Computed values

trigonal Sn4S5Se3 (P3m1), freestanding sheet, 2 layers thick by DFT-LDA (remark: doubtful) => valence band maximum below the vacuum level 6.24 eV
tetragonal hafnium zirconium selenide (HfZrSe4) (I-4m2), (100) facet, 7.9-Å-thick slab by DFT (PBE) (remark: doubtful: it includes the strain energy of another functional's geometry) => specific surface energy 0.25 J m-2
NbSnS4, sheet by DFT (PBE) => density of states N(E) averaged over approximately EF ± 0.4 eV 0.356 states/eV per atom
tetragonal scandium aluminum nitride (Sc3AlN4) (I4/mmm) by revTPSS => theoretical largest gap near EF 0.361 eV, theoretical energy gap between occupied and unoccupied states 0.361 eV